When the reaction RhO(hfac)* → Rh(hfac)* + O* on Rh(111) (hfac: hexafluoroacetylacetonate) is calculated with rev-vdW-DF2 (remark: this method missed its lab check), the activation barrier from the adsorbed reactant is 0.54 eV.
When the reaction SiF3* → SiF2* + F* on Ir(211) is calculated with optB88-vdW//rev-vdW-DF2 (remark: the same calculation in rev-vdW-DF2 missed its lab check), the activation barrier from the adsorbed reactant is 1.06 eV.
We ran rev-vdW-DF2 on the reaction Mo(N(CH3)2)* → Mo(CH3NCH2)* + H* on Mo(110) (remark: this method missed its lab check) and found that its activation barrier from the adsorbed reactant is 0.70 eV.
We ran RPBE//rev-vdW-DF2 on the reaction MoH(NH3)Cp2* → MoHCp2* + NH3* on Mo/N-terminated β-Mo2N(001) and found that its activation barrier from the adsorbed reactant is 0.45 eV.
When the decomposition of surface-bound CHCHCCH$_{2}$O to surface-bound CHCHCCHO and hydrogen adatom on Ru(10$\bar{1}$5) is calculated with r2SCAN+rVV10//rev-vdW-DF2 (remark: the same calculation in rev-vdW-DF2 missed its lab check), the activation barrier from the adsorbed reactant is 0.68 eV.
We ran RPBE//rev-vdW-DF2 on the reaction WH2Cp2* → WH2(Cp)* + (Cp)* on W(110) (remark: the barrier may be too low, as DFT didn't follow the whole path; the barrier may be far too high, as the path may not begin at the reactant's lowest pose; it probably has a faster way to split) and found that its activation barrier from the adsorbed reactant is 0.40 eV and its energy of the transition state relative to the gas-phase reactant is -2.42 eV.
We ran RPBE//rev-vdW-DF2 on the dissociation of adsorbed CH$_{3}$O into adsorbed CH$_{3}$ and adsorbed O on the Si-terminated (021) surface of C49-TiSi$_{2}$ (indexed with a < c < b) and found that its activation barrier from the adsorbed reactant is 1.52 eV.
We ran RPBE//rev-vdW-DF2 on the loss of one F atom from adsorbed Ti(NH)F to the N/Ti-terminated TiN(100) surface, leaving Ti(NH)* and F* and found that its activation barrier from the adsorbed reactant is 2.05 eV.
When the loss of one H atom from adsorbed CH$_{3}$CH(CH$_{3}$)NC(CH$_{3}$)NC(CH$_{2}$)CH$_{3}$ to the Al/Ni-terminated NiAl(110) surface, leaving CH$_{3}$CH(CH$_{3}$)NC(CH$_{3}$)NC(CH)CH$_{3}$* and H* is calculated with RPBE//rev-vdW-DF2, the activation barrier from the adsorbed reactant is 0.84 eV.
We ran optB88-vdW//rev-vdW-DF2 on the reaction Co(Cp)* → Co* + (Cp)* on Co/Si-terminated CoSi2(110) (remark: the same calculation in rev-vdW-DF2 missed its lab check) and found that its activation barrier from the adsorbed reactant is 0.29 eV.